Computed values

We ran HSE06 ΔSCF on r2SCAN geometries on a substitutional Ta impurity at the Hf site paired with a vacancy on the Zr sublattice in hafnium zirconate (HfZrO₄) in Pc, No. 7 (polar orthorhombic phase, Hf and Zr in alternate (001) planes, charge -3, atom: O with 1 Ta at 1.83 Å and 1 Hf at 2.09 Å, 1.8 Å from the defect) (remark: such values missed their lab check) and found that its O 1s XPS chemical shift vs. the equivalent site in the defect-free crystal is -0.42 eV and its O 1s core-level binding energy shift relative to the average over O sites in the perfect crystal is -0.66 eV.
When an O atom (bonded to 3 Ga; to 1 In and 2 Ga without the defect; 2.46 Å from the defect) at an O vacancy with two H 4.0 and 5.8 Å away (charge +2; as one H on metal and a hydroxyl; the missing O was bonded to 3 Ga; the metals nearest to the vacant site are Ga at 2.1 Å, Ga at 2.2 Å, Ga at 2.6 Å, Ga at 2.8 Å and Ga at 3.0 Å) in indium gallium oxide (amorphous, 1 In per 5 Ga) is calculated with r2SCAN (remark: not checked against measurements; a learned potential made the glass; includes a lasting rearrangement of the glass; without the cell's charged background, about 0.2 eV higher per unit of positive charge; with the core hole its sign may differ), the initial-state O 1s core-level binding energy shift relative to the O average in the defect-free film is 1.02 eV and the defect-induced initial-state shift in the O 1s binding energy of the same atom is 0.77 eV.
We ran B2GP-PLYP-D3(BJ)//ωB97X-D3(BJ) on the gas-phase dissociation Y(NH2)(OiPr)2 → Y(NH2)(OiPr) + OiPr (remark: not checked against measurements) and found that its bond dissociation energy at 0 K is 4.93 eV.
When cyclo[C(CH₂CH₃)CH₂CH₂CHCH]* → EtCpH* + H* on Ir(100) (EtCpH: 1-ethylcyclopentadiene) is calculated with RPBE//rev-vdW-DF2 (remark: not checked against measurements), the surface reaction energy ΔE, each adsorbate in its own cell is -0.73 eV.
When a substitutional Be impurity at the Ga site paired with a substitutional Mg impurity at the Ga site in gallium mononitride (GaN) (charge -1, spin 1/2, about C1 symmetry, nucleus: Ga with 4 N at 1.94 to 1.96 Å, 1.96 Å from the atom with the most spin) is calculated with HSE06 (remark: the isotropic part lacks core polarization), the gallium-69 contact hyperfine constant is -102 MHz and the dipolar hyperfine coupling T(⁶⁹Ga) (A∥ = A_iso + 2T) is -1.06 MHz.
When the gas-phase reaction HfCp2Cl2 + cyclo[OSiH2OSiH2OSiH2] → Hf(OSiH2OSiH2OSiH2(cyclo[CHCHCHCHCH]))CpCl2 (second reactant: a molecular model of a siloxane ring of three Si; surface modeled: silica) is calculated with ωB97M-V//ωB97X-D3(BJ) (remark: not checked against measurements), the H(products) − H(reactants) at 298 K is 38.0 kJ mol⁻¹, the ΔG_rxn (100 °C, 1 bar) is 92.7 kJ mol⁻¹, the ΔG_rxn (200 °C, 1 bar) is 109.4 kJ mol⁻¹, the ΔG_rxn (300 °C, 1 bar) is 126.1 kJ mol⁻¹ and the ΔG_rxn (400 °C, 1 bar) is 143.0 kJ mol⁻¹.
We ran r2SCAN on an O atom (bonded to 1 Ga and 2 Zn; 2.92 Å from the defect) at interstitial H (charge -1; as a hydroxyl; nearest metals Zn at 2.2 Å, Zn at 2.3 Å, Zn at 2.3 Å, Zn at 2.4 Å and Zn at 2.5 Å) in gallium zinc oxide (amorphous, 1 Ga per 5 Zn) (remark: not checked against measurements; a learned potential made the glass; it may ionize in a larger cell; metals trap two of the electrons, and in HSE06 such forms are almost never as stable as charge +1; without the cell's charged background, about 0.2 eV higher per unit of positive charge; with the core hole its sign may differ) and found that its initial-state O 1s core-level binding energy shift relative to the O average in the defect-free film is -0.53 eV and its defect-induced initial-state shift in the O 1s binding energy of the same atom is -0.02 eV.
We ran r2SCAN+rVV10 on the band of the O-H stretch of hydrogen-bonded OH bonded to Si (the higher in wavenumber of 2 such; one mode per cell) at the reacting site after the step O-H* + O-Hf(OH)3* → (O)2Hf(OH)2* + H2O (earlier: HfCl4 binds at O-H and loses Cl as HCl, then H2O replaces the grafted group's Cl with OH, releasing HCl (three times)) on amorphous SiO2 with 4.1 OH per nm² (1.5 nm² cell) (remark: not checked against measurements; one small patch, and a learned potential made the glass; the product may have lower forms) and found that its absolute IR intensity A per cell (E-field perpendicular to the surface) is 8.5 km/mol.
When the N_i–P_Mo defect pair in cubic molybdenum (Mo) in Im-3m, No. 229 (108-site supercell, 2.84 Å apart, sharing no host neighbours, N beside 5 Mo) is calculated with r2SCAN, the off-centre shift of phosphorus relative to its lattice site is 0.38 Å.
We ran r2SCAN+rVV10//rev-vdW-DF2 on the dissociation of Ni(PF₃)₄* into Ni(PF₃)₃* and PF₃* on the Ni/Si-terminated NiSi(111) surface precovered with 2.6 Si atoms per nm² (1.54 nm² cell) (remark: the same calculation in rev-vdW-DF2 missed its lab check on clean surfaces' barriers; the clean surface was searched harder than the layer; it binds differently on the clean surface) and found that its transition-state energy relative to that on the clean surface, both referenced to the gas phase is 0.24 eV.
When the elementary step CCHCC* → CHCC* + C* on the Al/Cu-terminated (101) surface of θ-CuAl₂ is calculated with harmonic transition-state theory on rev-vdW-DF2 (remark: this method missed its lab check on barriers; the surface itself rearranges), the log10(k1/s⁻¹), forward step, T = 200 °C is 3.0, the log10(k1/s⁻¹), forward step, T = 300 °C is 4.9, the log10(k1/s⁻¹), forward step, T = 400 °C is 6.2 and the log10 of the site-normalized backward rate constant in s⁻¹ at unit coverages, 300 °C is 3.3.
When a C atom (in a molecule with no bond to the surface; bonded to 3 H and C) of intact adsorbed butanal on hydroxylated α-Al2O3(0001), with 15.3 bridging OH per nm² (coverage 0.73 per nm²) is calculated with r2SCAN ΔSCF on r2SCAN+rVV10 geometries, the C 1s core-level binding energy (CLBE, from the surface's pre-adsorption vacuum level, aligned to one measured peak) is 289.81 eV.
We ran rev-vdW-DF2 on COOH on acac-precovered Rh(111) (1.9 acac/nm²) (1.57 nm² cell, acac: acetylacetonate) (remark: this method missed its lab check on clean surfaces; the clean surface's cell may differ in width) and found that its adsorption energy difference from the bare surface (positive if weaker) is -0.36 eV.
We ran PBEsol on HSE06 geometries on a substitutional Ge impurity at the Al site paired with a substitutional Zn impurity at the Al site in aluminium nitride (AlN) (charge +1, spin 1/2, about C1 symmetry, nucleus: Al with 4 N at 1.86 to 1.90 Å, 1.9 Å from the atom with the most spin) and found that its ²⁷Al quadrupolar coupling constant is -3.59 MHz and its integrated spin magnetization in the atom's Voronoi volume is 0.002 electrons.
We ran HSE06 ΔSCF on r2SCAN+rVV10 geometries on a Cl atom (bonded to H, and to Si of the surface) of intact adsorbed HCl on bare β-Si3N4(10-10) (coverage 0.76 per nm²) (remark: its lab check passed, but had no case like this; at best metastable, as a reacted form is lower; less sure, as electrons probably drifted into a level that the hole pulls down) and found that its Cl 2p3/2 core-level binding energy (CLBE, from the surface's pre-adsorption vacuum level, aligned to one measured peak) is 208.25 eV.
We ran r2SCAN+rVV10 on the ligand transfer F* + Hacac → acac* + HF, which hands acac to a top Al atom (originally bonded to 5 F) on five-coordinate site of α-AlF₃(01-12) (1.92 nm² cell) and found that its O-Al distance of the newly formed bond in the product is 1.78 Å.
We ran LDA on r2SCAN+rVV10 geometries on a shorted metal-ferroelectric-metal structure of Pca2_1 HfO₂(001) with N-terminated TiN(111) as top and bottom electrodes (8 cation planes thick, rock-salt TiN strained to fit the film, abrupt single-domain model, polarization counted from cubic fluorite) (remark: the same calculation in HSE06 missed its lab check; an electrode reconstructed) and found that its Schottky barrier for electrons ΦBn (P away from the contact) is 2.53 eV, its electron barrier height for polarization directed toward the interface is 4.29 eV, its hole barrier height for polarization directed away from the interface is 1.88 eV and its hole Schottky barrier height with polarization pointing toward the interface is 0.12 eV.
When an F atom (in F5W; bonded to W; F-W 1.89 Å; one of 4 alike) of the adsorbed product of the step WF6 → WF5* + F* on bare Pd(111) (coverage 0.95 per nm²) is calculated with RPBE ΔSCF on r2SCAN+rVV10 geometries (remark: its lab check passed, but had no case like this; the product may have lower forms), the F 1s BE (vs. EF, one-point calibration to experiment) is 683.63 eV.
We ran HSE06 on a substitutional Sb atom paired with a substitutional Zn atom in elemental silicon (Si) (in its lowest form at each charge) and found that its formation energy change ΔE_form at the VBM for defect charge -1 and a -1.5% hydrostatic change in cell volume is 121 meV, its formation energy change ΔE_form at the VBM for defect charge -1 and a +1.5% hydrostatic change in cell volume is -120 meV, its ΔEf at -2% biaxial strain in the (001) plane, lowest-energy defect orientation, q = -1, EF = E_VBM is 99 meV, its ΔEf at +2% biaxial strain in the (001) plane, lowest-energy defect orientation, q = -1, EF = E_VBM is -379 meV, its E_form(ε = -1%) − E_form(ε = 0), uniaxial σ ∥ [110], q = -1, EF = EV, lowest-energy orientation is -32 meV and its E_form(ε = +1%) − E_form(ε = 0), uniaxial σ ∥ [110], q = -1, EF = EV, lowest-energy orientation is -92 meV.
We ran r2SCAN on As on Si's site with added H near the interface of SiO2 on Si0.75Ge0.25(001) strained to Si (3.5 Å into the Si0.75Ge0.25 from interface 1) (remark: one site in one model; the passivant doesn't stay bonded at the defect; its depth differs with its charge; this method missed its lab check) and found that its Si-H bond distance, charge state 0 is 1.553 Å, its harmonic Si-H stretch wavenumber, charge state 0 is 1741 cm⁻¹, its Si-H stretching-mode wavenumber including anharmonicity, charge state 0 is 1639 cm⁻¹, its harmonic Si-D stretch wavenumber at charge state 0 is 1253 cm⁻¹ and its anharmonic Si-D stretch wavenumber at charge state 0 is 1200 cm⁻¹.
We ran LDA on perovskite-phase PbSnO₃ (stress-free, space group R3c, pseudocubic axes a ≤ b ≤ c) (remark: the same calculation in r2SCAN+rVV10 missed its lab check; the cell is polar, so this may be a frozen ferroelectric's response) and found that its soft-mode share of the b-axis lattice permittivity is 0.26 and its soft-mode fraction of the ionic dielectric constant along c is 0.26.
When an O atom (bonded to 4 In; 3.83 Å from the defect) at interstitial H (charge -1; as H on metal; nearest metals In at 1.8 Å, Zn at 2.0 Å, In at 2.6 Å, Ga at 3.0 Å and Ga at 3.2 Å) in amorphous indium gallium zinc oxide with an atomic ratio of In:Ga:Zn = 4:1:1 is calculated with r2SCAN (remark: not checked against measurements; a learned potential made the glass; usually not the lowest form at this charge; without the cell's charged background, about 0.2 eV higher per unit of positive charge; with the core hole its sign may differ), the initial-state O 1s core-level binding energy shift relative to the O average in the defect-free film is -0.06 eV and the defect-induced initial-state shift in the O 1s binding energy of the same atom is 0.10 eV.
We ran rev-vdW-DF2 on solid Al(C13H25N2)(C4H9)2 (C13H25N2 has SMILES CC(=CC(C)=NC(C)(C)C)[N-]C(C)(C)C, C4H9 has SMILES [CH2-]C(C)C) (molecular crystal, space group P21/c, 4 formula units per primitive cell) and found that its mass per unit volume is 1.077 g/cc and its length of the crystallographic unique axis is 25.072 Å.
We ran BEEF-vdW on rescaled rev-vdW-DF2 geometries on subsurface B_i beneath Al/Co-terminated CoAl(110) (1.5 B atoms/nm², most stable site 2.15 to 4.3 Å deep) (remark: the same calculation in rev-vdW-DF2 missed its lab check on pure metals; a whole plane shifted sideways, so it may depend on the slab's size) and found that its solution energy of boron with respect to gaseous BH₃ less 3/2 H₂ (exothermic negative) is 1.71 eV and its energy referenced to boron adsorbed on the surface is 2.39 eV.
We ran ωB97M-V//ωB97X-D3(BJ) on the gas-phase dissociation CrO2Et2⁻ → CrO2Et⁻ (rearranged) + C2H5 (remark: not checked against measurements; unsure, as CCSD(T) disagrees; the double hybrid and the other functionals disagree) and found that its dissociation energy at 0 K is 1.96 eV.
We ran r2SCAN ΔSCF on an O atom (of a hydroxyl; neighbours In at 2.16 Å (which has 5 O), In at 2.22 Å (5 O), Zn at 2.33 Å (5 O); H at 0.981 Å; 0.98 Å from the defect) at two interstitial H from a split H2 (charge 0; as one H on metal and a hydroxyl; the metals nearest to either H are Zn at 1.6 Å, In at 2.7 Å, In at 2.8 Å, Zn at 2.8 Å and In at 3.1 Å) in amorphous indium gallium zinc oxide with an atomic ratio of In:Ga:Zn = 2:1:2 (remark: a learned potential made the glass) and found that its O 1s core-level shift (CLS) from the mean O binding energy in the pristine film is 1.31 eV.
When gaseous BMe2Ph (name: dimethyl(phenyl)borane) is calculated with B2GP-PLYP-D3(BJ)//ωB97X-D3(BJ) (remark: not checked against measurements), the VIE is 9.21 eV and the first adiabatic ionization energy is 8.80 eV.
When the first intermediate in the aqueous cleavage of the Si-O bond of SiF-O at a corner of the prism Si6O9, on the edge between its two triangles, whose other corners bear H (a cluster model of SiO2) by acid hydrolysis with H3O⁺ (3 further explicit waters, etchant at 1 mol/L, associative path; at this point: adduct) is calculated with B3LYP-D4/C-PCM, the interatomic distance r(Si-O) for the bond to the departing group is 1.654 Å.
When an O atom (bonded to 1 In and 2 Ga; to 2 In and 2 Ga without the defect; 3.27 Å from the defect) at an O vacancy (charge +2; the missing O was bonded to 3 In and 1 Ga; nearest metals In at 1.9 Å, In at 2.2 Å, Ga at 2.4 Å, In at 2.6 Å and In at 3.3 Å) in amorphous In-Ga oxide (In:Ga = 3:1) is calculated with LAK on r2SCAN geometries (remark: such values missed their lab check; a learned potential made the glass), the ¹⁷O QCC (C_Q) is 2.60 MHz.
When the reactant complex of the gas-phase reaction Hf(CH3O)(MeCp)2(CH3) + Si(O)(OSiH3)2 → Hf(OSi(CH3)(OSiH3)2)(CH3O)(MeCp)2 (singlet; second reactant: a molecular model of a silanone, which is an Si=O; surface modeled: silica) is calculated with ωB97X-D3(BJ), the entropy change from the isolated reactants at 298 K and 1 bar is -213.6 J/(mol K) and the Σq_Hirshfeld (atoms of reactant 1) is 0.56 e.
When a Si-site vacancy close to the interface of a ZrO₂/SiO₂ bilayer on Si(001) (1.7 Å into the Si from interface 1, the upper (001) face of Si against SiO2, at a site bonded to 4 Si) is calculated with HSE06 (remark: one site in one model; a nearby site is lower; a lower state of another sort isn't counted; includes a wider rearrangement of the stack; not converged with the cell's size; this method missed its lab check), the Hubbard U of the defect level, U_eff, with q = -1 as the middle charge state is 0.53 eV.
We ran r2SCAN on an extra W atom in amorphous Ta3N5 (charge +4, mean over cells' lowest sites) (remark: this method missed its lab check; a learned potential made the glass; charge or spin leaves the guest in some cells; an electronic state is unsure) and found that its first-neighbour distance of the W atom is 1.86 Å.